DFT results

BiSb₃STe₂Se₃ (space group Cm) by r²SCAN+D3(BJ) (remark: doubtful: it includes the strain energy of another functional's geometry) -> mixing energy relative to BiSb₃STe₅ and BiSb₃SSe₅ in the Cm structure 21.34 meV/atom